DFT results

formula; system; theory; remark; shortest bond length Ir-Ir [Å]; longest bond length Ir-Ir [Å]; bond length Ir-O (to the adsorbate) [Å]
p(2×2)-O/Ir(111) (0.25 ML, fcc hollow); "surface Ir atom (bonded to 9 Ir, and to O of the adsorbate; 1.2 Å below the adsorbate-free surface's top heavy atom) beside intact adsorbed H2O2, at a coverage of 0.98/nm²"; r²SCAN+rVV10; at best metastable, as a reacted form is lower; 2.70; 2.73; 2.19